{"compound": "Al8Mo3", "space_group": "C2/m, No. 12", "system": "point defect Al_Mo, site multiplicity 4, site symmetry m, β = 101°", "method": "r2SCAN + dilute-defect thermodynamics with r2SCAN vibrations", "remark": "not checked against measurements; uses lower magnetic states in which it wasn't relaxed", "log10 of the equilibrium concentration per lattice site at 400 °C (stoichiometric crystal)": -14.5, "log10 of the equilibrium concentration per lattice site at 400 °C (0.2 at.% excess Al)": -2.7, "log10 of the equilibrium concentration per lattice site at 400 °C (0.2 at.% excess Mo)": -25.3}
{"compound": "tetragonal (P42/nmc) HfO2 with Nd on 12.5% of the cation sites and compensating vacancies on 3.12% of the O sites", "system": "stress-free, one quasi-random Hf28Nd4O62 cell", "method": "r2SCAN+rVV10", "remark": "the tetragonal cell is distorted, and is tetragonal only on average", "effective coordination number of Nd": 7.6, "mean bond length of Nd [Å]": 2.397, "effective coordination number of Hf": 6.7, "mean bond length of Hf [Å]": 2.141, "effective coordination number of O": 3.4, "mean bond length of O [Å]": 2.159}
{"compound": "amorphous HfO2 with 6.7 OH per nm²", "system": "reaction O-H* + SiMe3(NMe2) → O-SiMe3* + HNMe2 (SiMe3(NMe2) = (dimethylamino)trimethylsilane), 1.19 nm² cell", "method": "HSE06-D3(BJ)//r2SCAN+rVV10", "remark": "not checked against measurements; one patch of a glass that a learned potential made; other bonds change too", "reaction energy (from the separated reactants to the separated products) [eV]": -0.55, "desorption energy of the gaseous product [eV]": 0.67}
{"compound": "amorphous In-Ga-Zn oxide (In:Ga:Zn = 3:1:1)", "system": "In atom (bonded to 5 O; 3.13 Å from the defect) at an O vacancy holding one H (charge -1; as H on metal; the missing O was bonded to 3 In and 1 Ga; nearest metals Ga at 1.7 Å, In at 2.4 Å, In at 2.6 Å, In at 2.9 Å and In at 3.4 Å)", "method": "r²SCAN", "remark": "not checked against measurements; a learned potential made the glass; it may ionize in a larger cell; metals trap two of the electrons, and in HSE06 such forms are almost never as stable as charge +1; includes a lasting rearrangement of the glass; without the cell's charged background, about 0.2 eV higher per unit of positive charge; with the core hole its sign may differ", "initial-state In 1s binding-energy shift (relative to its element's mean in the defect-free film) [eV]": 0.09, "initial-state In 1s binding-energy shift (relative to the same atom without the defect) [eV]": -0.06}
{"compound": "hcp Ru(0001) / 4 atomic planes of bcc Ta(110) / CsCl-type NiAl(110) junction", "system": "stack listed bottom to top, 15:12:8 surface unit cells, maximum strain 2.5%, twist between close-packed rows of successive crystals 4° then 4°", "method": "r2SCAN + Landauer transport", "remark": "this method missed its lab check on sharp joins of pure metals; an idealized interface", "specific resistance [fΩ m²]": 2.05, "mean electron reflection probability (incident from the lower Ru) [%]": 79.3, "mean electron reflection probability (incident from the upper NiAl) [%]": 65.6, "Landauer conductance per area [×10¹⁵ S/m²]": 0.3542}
{"compound": "tetragonal (P42/nmc) HfO2 with Ca on 3.12% of the cation sites and compensating vacancies on 1.56% of the O sites", "system": "clamped to the polar phase's (001) plane at -3% biaxial strain, in its own lowest orientation, one quasi-random Hf31CaO63 cell", "method": "LDA", "remark": "the same calculation in r2SCAN+rVV10 missed its lab check", "mean static permittivity (at fixed strain)": 40.9, "static permittivity normal to the film (at fixed strain, with its fourfold axis along the film's normal)": 18.9, "lowest principal static permittivity (at fixed strain)": 18.9, "middle principal static permittivity (at fixed strain)": 44.6, "highest principal static permittivity (at fixed strain)": 59.1}
{"compound": "silicon-I", "system": "Zn_Si–Ge_Si pair, charge state +1, total spin 3/2, approximate point group C3v", "method": "DD-PBE0 on HSE06 geometries", "remark": "the ground state is unsure; probably depends on the cell's size; sensitive to the k-mesh", "net spin on all the Ge atoms [electrons]": 0.22, "net spin on all the Si atoms [electrons]": 2.49, "net spin on all the Zn atoms [electrons]": 0.29}
{"compound": "amorphous In-Ga oxide (In:Ga = 3:1)", "system": "O atom (neighbours Ga at 1.81 Å (which has 3 O), In at 2.11 Å (5 O), In at 2.15 Å (6 O); 2.98 Å from the defect) at an O vacancy (charge +1; the missing O was bonded to 2 In and 2 Ga; nearest metals Ga at 1.8 Å, Ga at 2.2 Å, In at 2.5 Å, In at 2.6 Å and In at 3.6 Å)", "method": "HSE06 on r2SCAN geometries", "remark": "a learned potential made the glass; it may ionize in a larger cell; this form is never the stable one in HSE06", "net s spin on the atom (in its PAW sphere) [electrons]": 0.007, "net p spin on the atom (in its PAW sphere) [electrons]": 0.040}
{"compound": "indium gallium zinc oxide (ZnInGaO4)", "space_group": "R3m, No. 160", "system": "point defect F_i", "method": "r²SCAN", "remark": "a lower state may be missing", "unpaired electrons (charge 0)": 1, "unpaired electrons (charge -1)": 0.0}
{"compound": "an intermediate of the gas-phase ligand exchange Ru(EtCp)(dmpd) + Al(CH3)3 → Ru(EtCp)(CH3) + Al(dmpd)(CH3)2", "system": "singlet, with both the old and the new bonds; dmpd: 2,4-dimethylpentadienyl", "method": "ωB97X-D3(BJ)", "Al-C distance (bond that the reaction forms) [Å]": 2.31, "Al-C Mayer bond order (bond that the reaction forms)": 0.37}
{"compound": "amorphous indium-zinc oxide (1:2 In:Zn)", "system": "Zn atom (neighbours O at 1.95, 1.96, 1.98 and 2.04 Å; nearest metal Zn at 2.74 Å; 3.92 Å from the defect) at an O vacancy holding one H (charge 0; as H on metal; the missing O was bonded to 4 Zn; nearest metals Zn at 1.7 Å, Zn at 1.8 Å, Zn at 2.3 Å, Zn at 3.2 Å and Zn at 3.4 Å)", "method": "LAK on r2SCAN geometries", "remark": "a learned potential made the glass; this form is never the stable one in HSE06", "net s spin on the atom (in its PAW sphere) [electrons]": -0.002, "net p spin on the atom (in its PAW sphere) [electrons]": 0.001, "net d spin on the atom (in its PAW sphere) [electrons]": 0.013}
{"compound": "amorphous indium-gallium oxide (1:2 In:Ga)", "system": "O atom (bonded to 1 In and 2 Ga; 3.47 Å from the defect) at interstitial H (charge -1; as H on metal; nearest metals In at 1.8 Å, Ga at 1.9 Å, Ga at 3.2 Å, In at 3.3 Å and Ga at 3.7 Å)", "method": "r²SCAN", "remark": "such values missed their lab check; a learned potential made the glass; usually not the lowest form at this charge", "quadrupole coupling C_Q of ¹⁷O [MHz]": 6.51, "field-gradient asymmetry η": 0.43}